Computed values

| compound | case | method | remark | quadrupole coupling C_Q of ¹⁷O [MHz] | field-gradient asymmetry η |
|---|---|---|---|---|---|
| a-InGaZnO₄ (low density, 5.24 g/cc) | O atom (bonded to 2 Ga and 1 Zn at 1.80 to 2.14 Å), quenched sample no. 6, free of defects | r²SCAN | such values missed their lab check; a learned potential made the glass | -3.87 | 0.83 |